compound & space group & method & V/N [Å³/atom] \\
\hline
SrMg2Pt2 & I4/mmm & r2SCAN & 21.6 \\